- Cd2ZnS2Se in P3m1, (11-20) surface, 8.3 Å film: PBEsol (remark: doubtful: it includes the strain energy of another functional's geometry) surface energy σ 0.32 J/m2
- GaAl<sub>2</sub>P<sub>3</sub> (11-20) surface in #156, 5.8 Å thick layer: revPBE valence band maximum below the vacuum level 5.40 eV
- cubic Laves phase MgZn<sub>2</sub>, Ti<sub>Mg</sub>, 1 out of 8: SCAN electronic density of states near the Fermi level (within about 0.4 eV) 0.313 states/eV per atom
- Sb<sub>4</sub>Se<sub>3</sub>Te<sub>3</sub> in #1, neutral Se<sub>Te</sub> (site 3 of 3), 30 atoms per supercell, pure elements as reference: SevenNet-l3i5 (machine-learned potential) defect formation enthalpy ΔH<sub>f</sub> -0.14 eV
- CdZnSe2 in R3m, (11-20) surface, 8.4 Å film: r2SCAN electron affinity 4.06 eV
- TaW2N3 in P-62c, (10-10) surface, 8.7 Å film: PBE electronic density of states near the Fermi level (within about 0.2 eV) 0.516 states/eV per atom
- ScGeBiTe<sub>4</sub> in #160, free-standing 2D crystal, 1 layer thick: HSEsol calculated energy band gap 1.24 eV
- Al<sub>4</sub>P<sub>2</sub>AsSb (010) surface in #8, 10.1 Å thick layer: PBE+D3(BJ) calculated energy band gap 0.70 eV
- Ga<sub>3</sub>AlAs<sub>4</sub> (11-20) surface in #160, 8.0 Å thick layer: PET-OMAD-S (machine-learned potential) surface energy σ 0.67 J/m2
- Hf<sub>3</sub>TiC<sub>2</sub>N<sub>2</sub> (110) surface in #99, 4.5 Å thick layer: r2SCAN electronic density of states near the Fermi level (within about 0.2 eV) 0.321 states/eV per atom
- NbIr<sub>3</sub>, film, in (111) orientation,, thickness ~9 Å, Co replacing the outermost Ir atoms: PBEsol magnetization M 0.43 μB/atom
- Ga<sub>2</sub>InN<sub>3</sub> (10-10) surface in #164, 8.0 Å thick layer: r2SCAN E<sub>vac</sub> − E<sub>F</sub> 4.67 eV
- Be<sub>3</sub>Mn (111) surface in #221, 11.2 Å thick layer: PBEsol electronic density of states near the Fermi level (within about 0.2 eV) 0.518 states/eV per atom, degree of spin polarisation around E<sub>F</sub> 20.78 %, max. atomic spin moment m<sub>s</sub> 0.489 Bohr magnetons
- Al5In3N8 in Cm: PBE atomic volume 12.5 Å3/atom
- KAg in #123: r²SCAN+D4 calculated energy band gap 0.00 eV
- NbWSe<sub>2</sub>Te<sub>2</sub> in #156, neutral V<sub>W</sub>, periodic cell with 24 atoms: rev-vdW-DF2 electronic density of states near the Fermi level (within about 0.4 eV) 0.675 states/eV per atom
- monoclinic Ba<sub>2</sub>BiTaO<sub>6</sub>: PBE atomic volume 16.1 Å3/atom
- BeZnSe<sub>2</sub> in #156, neutral Be<sub>Zn</sub>, 36 atoms per supercell, pure elements as reference: LDA defect formation enthalpy ΔH<sub>f</sub> -0.46 eV
- Ge<sub>3</sub>Si<sub>3</sub>N<sub>8</sub> in #146, In<sub>Ge</sub>, 1 out of 6: PW91 (remark: doubtful: the moment doesn't fit the electron count, so bands are partly filled on this k-mesh) calculated max. energy gap near E<sub>F</sub> 2.887 eV, calculated energy separation between the highest filled and lowest empty states 0.000 eV
- B<sub>2</sub>Al<sub>3</sub>P<sub>4</sub>As in #160, neutral B<sub>Al</sub> (site 3 of 3), 40 atoms per supercell, pure elements as reference: r²SCAN+D3(BJ) defect formation enthalpy ΔH<sub>f</sub> 0.80 eV
- L1₂-ordered AgPd<sub>3</sub>: PBE (remark: doubtful) enthalpy of mixing ΔH<sub>mix</sub> with respect to pure Fm-3m silver and Fm-3m palladium -17.88 meV/atom
- In<sub>4</sub>AlP<sub>2</sub>As<sub>3</sub> (11-20) surface in #160, 6.4 Å thick layer: PBE+D3(BJ) electron affinity 4.38 eV
- ZrTiCoSi2 in I-4m2, (100) surface, 3.8 Å film: PBEsol electronic density of states near the Fermi level (within about 0.2 eV) 0.954 states/eV per atom
- CuPt-ordered InAlP<sub>2</sub> in #160, neutral V<sub>P</sub> (next to 3 Al and 1 In), 28 atoms per supercell, pure elements as reference: PBE+D3(BJ) (remark: doubtful: it includes the strain energy of another functional's geometry) defect formation enthalpy ΔH<sub>f</sub> 3.86 eV